First-principles data

a free-standing (011) film of 8 cation layers cut from polar orthorhombic (Pca21) ZrO2, polar axis c, with 1 × (O²⁻ added on the positive face and O²⁻ taken off on the negative face) per 38 Å² cell by r2SCAN+rVV10 (remark: not checked against measurements; it may have no barrier to the lower form; only metastable) -> polar displacement in the film's middle as a share of the bulk's (along the bulk's direction) 176 %, polar displacement of the cations relative to the anions in the film's middle (in-plane magnitude) 0.328 Å, polar displacement of the cations relative to the anions in the film's middle (toward the positive face) 0.393 Å
isolated slab with 8 metal-atom layers built from bulk ferroelectric Pca21 HfO₂ in the (101) orientation, peroxide-type oxygen adsorption on both sides, 1 O per side per 36 Å² cell, polar c-axis by r2SCAN+rVV10 (remark: not checked against measurements; it may have no barrier to the lower form; only metastable) -> polar displacement in the film's middle as a share of the bulk's (along the bulk's direction) 46 %, polar displacement of the cations relative to the anions in the film's middle (in-plane magnitude) 0.148 Å, polar displacement of the cations relative to the anions in the film's middle (toward the positive face) 0.054 Å
isolated slab with 4 metal-atom layers built from bulk ferroelectric Pca21 Hf₀.₅Zr₀.₅O₂ in the (011) orientation, [001] polar axis, Hf and Zr on alternating atomic planes, coverage per 37 Å² of 1 OH⁻ (positive face) and 1 H⁺ (negative face) by r2SCAN+rVV10 (remark: not checked against measurements) -> polar displacement in the film's middle as a share of the bulk's (along the bulk's direction) 95 %, polar displacement of the cations relative to the anions in the film's middle (in-plane magnitude) 0.225 Å, polar displacement of the cations relative to the anions in the film's middle (toward the positive face) 0.162 Å